Simulation summary

HSE06 on r2SCAN geometries run on non-crystalline In–Ga–Zn oxide with [In]:[Ga]:[Zn] = 2:2:1, In atom (bonded to 6 O; 2.67 Å from the defect) at interstitial H (charge -1; as a hydroxyl; nearest metals Ga at 2.3 Å, In at 2.6 Å, In at 2.7 Å, Ga at 2.7 Å and In at 2.9 Å) (remark: such values missed their lab check, which had only other elements; a learned potential made the glass; the structure isn't a minimum in HSE06; metals trap two of the electrons, and in HSE06 such forms are almost never as stable as charge +1) finished: quadrupole coupling constant C_Q of ¹¹⁵In = 287 MHz
r2SCAN ΔSCF on r2SCAN+rVV10 geometries run on 0.5 ML O(3-fold hollow)/Mo(110)-(2×1), N atom (in C2H6N; bonded to 2 C, and to 2 Mo of the surface) of reacted ZrCp(NMe2)3 (split into C9H17N2Zr (on Mo and O) and C2H6N (on Mo)), at a coverage of 0.89/nm² (remark: not checked against measurements; other products may be lower) finished: N 1s binding energy plus the adsorbate-free surface's work function, minus the 1s binding energy of N bonded to 2 C and Zr in gas-phase ZrCp(NMe2)3 = 0.43 eV, initial-state part of the N 1s shift (relative to N bonded to 2 C and Zr in gaseous ZrCp(NMe2)3, after adding the adsorbate-free surface's work function) = 2.65 eV, final-state (screening) part of the N 1s shift (relative to N bonded to 2 C and Zr in gaseous ZrCp(NMe2)3, after adding the adsorbate-free surface's work function) = -2.22 eV
LAK on r2SCAN geometries run on non-crystalline In–Ga–Zn oxide with [In]:[Ga]:[Zn] = 2:1:1, O atom (bonded to 3 In and 1 Zn; 2.79 Å from the defect) at interstitial H (charge +1; as a hydroxyl; nearest metals Zn at 2.4 Å, In at 2.6 Å, Zn at 2.6 Å, Ga at 2.7 Å and In at 2.8 Å) (remark: such values missed their lab check; a learned potential made the glass; includes a lasting rearrangement of the glass) finished: ¹⁷O quadrupole coupling C_Q (eQV_zz/h) = 1.52 MHz
scalar-relativistic r2SCAN run on isolated neutral Ne–K atom pair, lowest state identified, spin-unrestricted SCF finished: ⟨S²⟩ value at R = 0.9 Å = 0.75, ⟨S²⟩ value at R = 1 Å = 0.75, ⟨S²⟩ value at R = 1.1 Å = 0.75, ⟨S²⟩ value at R = 1.2 Å = 0.75, ⟨S²⟩ value at R = 1.3 Å = 0.75, ⟨S²⟩ value at R = 1.4 Å = 0.75
r2SCAN+rVV10 run on amorphous AlN network, one Ar atom, guest stationary in the most stable position of one cell, its centre 1.99 Å from the nearest atom of the empty glass, nearest guest–host pair Ar–N at 2.60 Å (remark: a learned potential made the glass; bonds of the glass change) finished: highest harmonic normal-mode frequency of the gas species with the glass network fixed = 270 1/cm, harmonic wavenumber ν̃ of the 2nd highest guest mode in a rigid glass matrix = 210 1/cm, 3rd highest harmonic eigenfrequency of the guest with the glass immobilised = 170 1/cm
r2SCAN+rVV10 run on rutile TiO2 with 1 Mg substituting for Ti and 1 Mg interstitial per 16 formula units, most stable configuration found, cell and ions fully relaxed, Cm symmetry, ideal rutile axes (a ≤ b) (remark: not checked against measurements; the rutile cell can't hold a distortion that may lower it; undoped rutile TiO2 comes out much too soft; includes local shifts around the defects) finished: average polar shift of Ti in the a direction = 0.003 Å, average polar displacement of Ti along b = 0.014 Å, average polar displacement of Ti along c = 0.000 Å, ionic polarization calculated from formal charges = 2.3 μC/cm²
ωB97M(2)//PBE0-D3(BJ) run on gas-phase reaction Ir(C5Me5)(CO)2 + NH3 → Ir(NH2)(CO)2 + C5Me5H (remark: not checked against measurements; the saddle lies below the separated products; the barrier from the reactants' complex may be much higher) finished: enthalpy of activation at 298 K (one step, relative to separated reactants) = 149.3 kJ/mol
r²SCAN run on polar orthorhombic (Pca21) ZrO2 with Ce on 6.25% of the cation sites, (111) film at +1% biaxial strain, one quasi-random Zr30Ce2O64 cell, single domain, axis 1 the long one and 3 along the polarization as counted from fluorite (remark: not checked against measurements) finished: e33 piezoelectric coefficient = -1.47 C/m², e31 piezoelectric coefficient = -2.32 C/m², e32 piezoelectric coefficient = -1.97 C/m², e15 piezoelectric coefficient = -0.34 C/m², e24 piezoelectric coefficient = 0.74 C/m²
transition-state theory on rev-vdW-DF2//r2SCAN+rVV10 run on non-crystalline SiO2 with 4.1 surface OH groups per square nanometer, reaction O-H* + Ti(NMe2)4 → O-Ti(NMe2)3* + HNMe2 (Ti(NMe2)4 = tetrakis(dimethylamido)titanium) at a full inhibitor layer of acetic acid (bound by AcOH + OH* → C2H3O2* + H2O; 3.4 per nm²), less one molecule per cell,, 1.45 nm² surface unit cell, gas-phase pressure of 10 Pa (remark: not checked against measurements; from a constrained structure, not a true saddle; one patch of a glass that a learned potential made; the separated products may be too high; the slab has a lower form; with estimated vibrations) finished: log10 of the net rate per site in s⁻¹ at 150 °C, ignoring competing reactions = 2.7, log10 of the net rate per site in s⁻¹ at 250 °C, ignoring competing reactions = 1.2, log10 of the net rate per site in s⁻¹ at 350 °C, ignoring competing reactions = 0.2
DFT-LDA run on wurtzite-structure Al0.75Sc0.25N with 8.33% of its cation sites occupied by La, (0001) film, biaxial strain ε = +2%, one Al32Sc12La4N48 quasirandom cell, lowest-lying unconstrained +P to −P path found, 48 f.u. (remark: not checked against measurements) finished: ferroelectric switching energy barrier = 48.5 meV per formula unit
PBEsol ΔSCF on r2SCAN+rVV10 geometries run on a-Al2O3 (7.2 F/nm²), Cl atom (in Cl3Hf; bonded to Hf; Cl-Hf 2.32 Å; one of 2 alike) of reacted HfCl4 (split into Cl3Hf (on F and O) and Cl (on Al)), at a coverage of 0.90/nm² (remark: its lab check passed, but had no case like this; one small patch, and a learned potential made the glass; the surface is metastable, as it has a lower form; other products may be lower) finished: Cl 2p3/2 XPS peak position on a binding-energy scale zeroed at the adsorbate-free surface's vacuum level and calibrated with one measured line = 205.03 eV
ωB97M-V//ωB97X-D3(BJ) run on gaseous CHF2CF2CF2 (remark: not checked against measurements) finished: IE_ad = 8.77 eV
r2SCAN+rVV10 run on tetragonal (P42/nmc) ZrO2 with Be on 3.12% of the cation sites and compensating vacancies on 1.56% of the O sites, clamped to the polar phase's (111) plane at 0% biaxial strain, in its own lowest orientation, one quasi-random Zr31BeO63 cell (remark: not checked against measurements) finished: mean optical dielectric constant = 5.00
CCSD(T)//ωB97X-D3(BJ) run on gas-phase reaction e + GeH(NH2)3 → NH2⁺ + GeH(NH2)2 + 2e (remark: not checked against measurements) finished: thermochemical threshold Eth(0 K) = 14.92 eV
HSE06 on r2SCAN geometries run on a-InGaZnO4 at a low density of 5.53 g/cm³, O atom (bonded to 3 In and 1 Zn; 2.65 Å from the defect) at interstitial H (charge -1; as H on metal; nearest metals In at 2.0 Å, In at 2.0 Å, Zn at 2.4 Å, Zn at 2.9 Å and In at 3.1 Å) (remark: such values missed their lab check; a learned potential made the glass; usually not the lowest form at this charge) finished: ¹⁷O quadrupole coupling C_Q (eQV_zz/h) = 2.05 MHz
optB88-vdW//rev-vdW-DF2 run on the reaction Al(CH3)2F* → Al(CH3)2* + F* on Al-terminated Al3Ti(110) (remark: the same calculation in rev-vdW-DF2 missed its lab check; further bonds break past the saddle) finished: activation barrier relative to the adsorbed reactant = 0.63 eV, ETS − E(gas-phase reactant) = -0.69 eV
GGA-PBEsol run on O_i in an m-HfO2(001) stack with Ti3AlC(001) electrodes on both sides, at interface 1, 1.9 Å away from the last atomic plane of the electrode, 7.5×10¹³ cm⁻² (remark: one site in one model) finished: electrons donated by the defect to the electrode (Bader) = -0.81, net Bader charge of the O atom = -1.49 e
LAK with a full core hole on r2SCAN geometries run on non-crystalline In–Ga–Zn oxide with [In]:[Ga]:[Zn] = 3:1:2, O atom (of a hydroxyl; neighbours Zn at 1.97 Å (which has 5 O), In at 2.31 Å (5 O), In at 2.34 Å (5 O); H at 0.998 Å; 1.0 Å from the defect) at interstitial H (charge +1; as a hydroxyl; nearest metals Zn at 2.3 Å, Zn at 2.3 Å, In at 2.6 Å, In at 2.9 Å and In at 3.0 Å) (remark: such values missed their lab check; a learned potential made the glass) finished: O K-edge absorption onset shift relative to the same atom without the defect = 1.79 eV, defect-induced shift of the same atom's O K-edge absorption centroid = 1.09 eV
r2SCAN + a Boltzmann size-effect model run on Heusler Rh2CuSn in Fm-3m, (001) top surface, current in that plane and perpendicular to [110], single crystal with fully diffuse surfaces (remark: not checked against measurements; its bulk resistivity comes from a calculation that missed its lab check) finished: square-wire resistivity at 295 K and 5 nm linewidth = 34.4 micro-ohm cm, square-wire resistivity at 295 K and 10 nm linewidth = 19.7 micro-ohm cm, square-wire resistivity at 295 K and 20 nm linewidth = 12.1 micro-ohm cm
HSE06+rVV10 on r2SCAN+rVV10 geometries run on single Ni adatom on a free-standing pristine 1T-PtSe2 monolayer (remark: the same calculation in r2SCAN+rVV10 missed its lab check; may not be converged) finished: saddle-point energy for passing through, measured from the free-atom limit = -0.78 eV
r²SCAN run on amorphous indium-zinc oxide (1:2 In:Zn), In atom (bonded to 5 O; 3.97 Å from the defect) at an O vacancy (charge +2; the missing O was bonded to 4 In; nearest metals In at 2.4 Å, In at 2.4 Å, In at 2.5 Å, In at 2.7 Å and Zn at 3.0 Å) (remark: not checked against measurements; a learned potential made the glass; the structure isn't a minimum in HSE06; without the cell's charged background, about 0.2 eV higher per unit of positive charge; with the core hole its sign may differ) finished: initial-state In 1s core-level shift (CLS) from the mean In binding energy in the defect-free film = -0.21 eV, defect-induced initial-state shift in the In 1s binding energy of the same atom = 0.01 eV
rev-vdW-DF2 run on W in place of one Ru atom 0.8 Å below the stepped Ru(10-15) surface finished: z(W) − z(top atoms of clean surface) = -0.74 Å, distance of W from the ideal lattice position = 0.02 Å, r(W–nearest Ru) = 2.58 Å, Bader charge of the tungsten atom = 0.73 e, largest shift in a host atom's position = 0.03 Å
rev-vdW-DF2 run on the reaction Sc(acac)* → Sc* + acac* on Sc/Si-terminated ScSi(010) (axes c < a < b), acac: acetylacetonate (remark: this method missed its lab check; the program warned about an electronic state) finished: activation barrier relative to the adsorbed reactant = 2.51 eV
r2SCAN+rVV10 run on antipolar orthorhombic (Pbca) Hf0.5Zr0.5O2 with Ti on 6.25% of the cation sites, clamped to the polar phase's (111) plane at -1% biaxial strain, in its own lowest orientation, one quasi-random Hf15Zr15Ti2O64 cell (remark: not checked against measurements) finished: total energy relative to the ferroelectric orthorhombic (Pca2_1) film = -18.5 meV per formula unit
harmonic transition-state theory on rev-vdW-DF2 run on reaction Ti(N(CH3)2)Cp(NH)* → Ti(N(CH3)2)CpN* + H* on N/Ti-terminated TiN(100) (remark: this method missed its lab check on barriers) finished: log10(kf/s⁻¹) at 200 °C = -2.3, log10(kf/s⁻¹) at 300 °C = 0.3, log10(kf/s⁻¹) at 400 °C = 2.2, log10 kb (s⁻¹ per site, unit coverages) at 300 °C = 7.9
ωB97M-V//ωB97X-D3(BJ) run on gas-phase dissociative ionization e⁻ + Sn(tBu)(NMe2)3 → Sn(NMe2)3⁺ + tBu + 2 e⁻ (remark: not checked against measurements) finished: thermochemical threshold Eth(0 K) = 8.57 eV
LAK on r2SCAN geometries run on amorphous gallium-zinc oxide (1:5 Ga:Zn), Zn atom (neighbours O at 1.92, 1.98, 2.01, 2.22 and 2.41 Å; nearest metal Ga at 2.93 Å; 2.65 Å from the defect) at interstitial H (charge 0; as H on metal; nearest metals Zn at 1.8 Å, Zn at 1.8 Å, Zn at 2.7 Å, Zn at 2.9 Å and Zn at 2.9 Å) (remark: a learned potential made the glass; this form is never the stable one in HSE06) finished: l = 0 component of the spin population in the atom's PAW augmentation sphere = -0.002 electrons, l = 1 projected spin population in the atom's PAW augmentation sphere = -0.003 electrons, atomic d spin population ρd within the PAW radius = 0.000 electrons
ωB97M-V//r2SCAN+rVV10 run on α-AlF3(01-12) with one added AlF3 unit, reaction Al* + 3 F* + 2 CH4(g) → AlF(CH3)2(g) + 2 HF(g) at the added Al atom (originally bonded to 5 F), 1.92 nm² cell (remark: r2SCAN+rVV10 missed its lab check on which materials etch) finished: overall energy of reaction per atom etched = 6.99 eV
r2SCAN with HSE06 band edges run on Si2CN4 in Aea2, Zn at an interstitial site, with Δμ_Zn = -0.88 eV relative to the elemental phase (remark: a lower state may be missing; the host itself is unstable; the chemical potentials are unsure; not checked against measurements) finished: formation energy E_f of the defect with charge +2 for a Fermi level at the top of the valence band = -1.86 eV, formation energy E_f of the defect with charge +1 for a Fermi level at the top of the valence band = 0.97 eV, formation energy E_f of the defect with charge 0 for a Fermi level at the top of the valence band = 3.44 eV, formation energy with the Fermi level at midgap = 3.44 eV
LAK on r2SCAN geometries run on Tl-doped Ge (Fd-3m, 3.12 at.% substitutional Tl, 1.4×10²¹ cm⁻³), periodic neutral impurities, r2SCAN lattice of the undoped host, spin-orbit coupling neglected, conduction band minimum taken at the L point (remark: not checked against measurements) finished: depth of EF below the valence-band edge for rigid undoped-host bands with the same hole count = 0.486 eV, rigid-band density of states at the Fermi level of the undoped host at the same hole concentration = 4.9e+21 per eV per cm³
PBE0-D3(BJ)//ωB97X-D3(BJ) run on gaseous Mn(EtCp), name: (ethylcyclopentadienyl)manganese (remark: not checked against measurements) finished: EA_vert = 0.32 eV, adiabatic EA = 0.55 eV, anion VDE = 1.03 eV
HSE06 on r2SCAN geometries run on non-crystalline In–Ga–Zn oxide with [In]:[Ga]:[Zn] = 1:4:1, H that isn't a hydroxyl's at an O vacancy holding one H (charge 0; with one electron trapped on metals) (remark: not checked against measurements; a learned potential made the glass; such forms are almost never the stable ones; some sites may ionize in a larger cell; some sites aren't minima in HSE06) finished: mean ¹H A_iso over 8 sites = 62 MHz, lowest isotropic hyperfine constant of ¹H across 8 sites = 1 MHz, maximum isotropic ¹H hyperfine coupling constant over 8 sites = 282 MHz, standard deviation (1σ) of the ¹H isotropic hyperfine coupling constant over 8 sites = 97 MHz